Computed values

1. BaLi2Se2 (I4/mmm): GGA-PBE harmonic average of the effective mass of holes over crystal directions 0.577 m₀
2. Ag2PbSnS4 (C2/m): SCAN (remark: doubtful: it includes the strain energy of another functional's geometry) E_f -0.3 eV atom⁻¹
3. Cu2O (Pn-3m), +2% uniaxial strain along [111]: GGA-PBEsol minimum optical phonon frequency ω_min at the Γ point (imaginary modes negative) 58.84 cm^-1
4. Cd3Mg4O7 (Imm2), ε_[010] = -0.5%, uniaxial: r²SCAN a 3.338 Å, cell parameter along the b axis 23.47 Å, lattice constant c 4.853 Å, ρ_calc 4.774 g/cm^3, mean NN distance 2.017 Å, minimum first-shell distance around Cd 2.193 Å
5. Sr2ZrTaO6 (P4/mmm): GGA-PBEsol near-Fermi-level density of states (DOS, window half-width ≈ 0.2 eV) 0.184 states/eV per atom
6. Ti2Se (P-3m1): GGA-PBE (remark: doubtful: it includes the strain energy of another functional's geometry) E_f -0.6 eV atom⁻¹
7. Pb2CGe (R3m): PET-OMAD-S (machine-learned potential) V/N 25 A^3/atom
8. HfSi5C6 (P3m1): GGA-PBEsol E_f -0.2 eV atom⁻¹
9. Ti2CSe2 (I4/mmm), on the lattice of Ti2CS2: rVV10 near-Fermi-level density of states (DOS, window half-width ≈ 0.2 eV) 0.511 states/eV per atom
10. PbCd4Se5 (Imm2): GGA-PBE V/N 32 A^3/atom
11. Cu4SnSiO8 (P2/m), -3% (001) biaxial strain: PET-OMat-S (machine-learned potential) energy relative to the unstrained structure 15.83 meV/atom, mean in-plane stress σ_∥ (positive = tensile) -8.306 GPa
12. WCrO4 (Cmmm), ε_[001] = +1%, uniaxial: MACE-MPA-0 (machine-learned potential) (remark: doubtful: it relaxed to a cell whose proportions differ from the given one's by over 8%) energy relative to the unstrained structure 1.105 meV/atom, uniaxial normal stress (compression negative) 3.130 GPa
13. LiCaN (Pnma), +1% (001) biaxial strain: GGA-PBEsol (remark: without LO-TO splitting) highest Γ-point phonon frequency 609 cm^-1
14. HFeO2 (P-1), under 2 GPa: GGA-PBEsol (remark: doubtful) electron effective mass m* 4.72 m₀
15. vanadium mononitride (P63/mmc): LDA E_f -1.6 eV atom⁻¹ [observed: VN (Fm-3m): formation enthalpy = -217.2 kJ/mol (298 K)]
16. SnGeSi2O8 (Pmmm): r²SCAN computed band gap 2.5 eV